BeSiN2 (Pmc21)
functional: r2SCANh
theoretical E_gap: 6.45 eV